{"formula": "Ba2NCl", "sg": "R-3m", "xc": "r2SCAN+rVV10", "volume [Å³/atom]": 27.3}